Heusler Co2MnGa (Fm-3m)
functional: r²SCAN
elastic shear modulus: 103 GPa
E-modulus: 261 GPa

ikunolite (Bi4S3) (R-3m)
functional: r2SCAN+D4
elastic shear modulus: 15 GPa
E-modulus: 38 GPa

Hf4C3N (R-3m)
functional: r²SCAN
elastic shear modulus: 201 GPa
E-modulus: 476 GPa

CaSbO2Cl (P21/m)
functional: r2SCAN+rVV10
elastic shear modulus: 24 GPa
E-modulus: 62 GPa